WSSe in R3m, rhombohedral, two-dimensional crystal, 2 monolayers / PBE+D3(BJ) / cleavage energy Ecl: 0.63 J/m^2
NaLaZnCd3P4 in Pm / LDA / directional harmonic mean hole mass ⟨1/mh*⟩⁻¹: 0.201 m₀
anatase-type zirconia, (100)-oriented surface, thickness t = 10.1 Å / rSCAN (remark: doubtful: it includes the strain energy of another functional's geometry) / E_surf: 1.13 J/m^2 [expt.: ZrO2 (amorphous): mean surface energy 0.7 J/m² (surface enthalpy, derived from calorimetric data)]
CsCl-type LiAg in Pm-3m, (110) surface, 4.4 Å film / r2SCAN / E_vac − EF: 3.33 eV
La3YGe2I4 in Pm / PBEsol0 / theoretical energy gap: 1.28 eV
SnGeBi₂Sb₂Te₈, two-dimensional crystal / PBE (remark: doubtful: it includes the strain energy of another functional's geometry) / enthalpy of mixing from the two-dimensional end members GeBiSbTe₄ and SnBiSbTe₄ of the same structure type: 1.379 meV/atom
TlPF6 in R-3m / HSE06@PBE / theoretical largest Eg near the Fermi energy: 7.133 eV / theoretical energy gap between occupied and unoccupied states: 7.133 eV
GaAlNAs in P3m1, (11-20) surface, 5.4 Å film / PBE / theoretical energy gap: 0.48 eV
alpha-molybdenum diboride in P6/mmm, hexagonal, S_B, 1 in every 16 substituted / WC / DOS near EF (about ±0.4 eV): 0.301 states/eV per atom
Mg₂ZnSi₂ in P2/c, monoclinic / PBE+D4 / theoretical energy gap: 0.00 eV
β-NaFeO2-type lithium thiogallate, neutral Li_S (site 1 of 2), 32-atom supercell / r2SCAN / net spin magnetisation per cell: 0.998 μB / maximum spin magnetic moment on a single atom: 0.195 μB
AuCuSb₂ in P3̄m1, trigonal / PBEsol / DOS near EF (about ±0.2 eV): 0.419 states/eV per atom / average electron speed at the Fermi level: 8.138 10⁵ m/s
Mg₃Zn₅O₈ in Pm, monoclinic, neutral Va_Mg (site 3 of 3), 32-atom supercell / PBE / average nearest-neighbor outward relaxation at the defect site: 0.265 angstrom / greatest distance moved by any host atom: 0.335 angstrom
Cd2InGa3O8 in R-3m / PBE (remark: doubtful) / directional harmonic mean hole mass ⟨1/mh*⟩⁻¹: 2.619 m₀
Si₂CGe in P3m1, trigonal / r2SCAN / length of lattice vector a: 3.471 angstrom / c: 11.70 angstrom
Cu₃Al in Pmmn, orthorhombic, (100)-oriented surface, thickness t = 6.3 Å / PBEsol / E_vac − EF: 4.84 eV
C14 ZrAl2 in P63/mmc, (10-10) surface, 13.7 Å film / PBEsol / DOS near EF (about ±0.2 eV): 0.502 states/eV per atom
NbWS₄ in Cm, monoclinic / PBEsol / DOS near EF (about ±0.2 eV): 0.451 states/eV per atom
Al₃SbAs₂ in P3m1, trigonal / PBE / average volume per atom: 25.7 Å^3/atom
ZrPdSn in F4̄3m, cubic / PBEsol / theoretical Eg (direct): 1.033 eV
CdHgTe2 in R3m, (11-20) surface, 9.4 Å film / PBE / average nearest-neighbor distance: 2.814 angstrom / separation of the film's two opposite outermost atomic planes: 7.578 angstrom / shortest interatomic contact: 2.806 angstrom
face-centered cubic lead, (001)-oriented surface, thickness t = 9.8 Å / PET-MAD-S 1.6 (machine-learned potential) / E_surf: 0.33 J/m^2 [expt.: Pb (fcc, Fm-3m): mean surface energy 0.61 J/m² (best value, extrapolated to 0 K)]
Sr2Ni2SiGe in Pmm2 / PBE / DOS near EF (about ±0.4 eV): 0.815 states/eV per atom
ZrTiN₂ in P4/mmm, tetragonal, neutral Va_Ti, 32-atom supercell / LDA / DOS near EF (about ±0.4 eV): 0.389 states/eV per atom
Nb₃SnSe₂S₆, two-dimensional crystal / PET-OMat-S (machine-learned potential) / ΔEf: -0.75 eV/atom
NbWTe₄ in Cm, monoclinic, two-dimensional crystal, 2 monolayers / PBE+D3(BJ) / E_vac − EF: 4.95 eV
copper indium diselenide (CuInSe₂) in R3m, rhombohedral, (112̄0)-oriented surface, thickness t = 6.2 Å / PBE / conduction band minimum below the vacuum level: 4.56 eV [expt.: CuInSe2 (I-42d): electron affinity 4.6 eV]
K₂MgCrF₆ in I4/mmm, tetragonal / PBE / ΔEf: -2.86 eV/atom
KScO2 in R-3m, (11-20) surface, 7.9 Å film / MACE-MPA-0 (machine-learned potential) / E_surf: 0.94 J/m^2
CoFe₇N₂ in P4/mmm, tetragonal / r2SCAN / net magnetization: 2.08 μB/atom
NaLi₂N₃O₆ in Imm2, orthorhombic / r2SCAN (remark: doubtful) / directional harmonic mean hole mass ⟨1/mh*⟩⁻¹: 2.996 m₀
Na₃HF₂ in C2/m, monoclinic, (100)-oriented surface, thickness t = 10.0 Å / PET-OMat-S (machine-learned potential) / E_surf: 0.54 J/m^2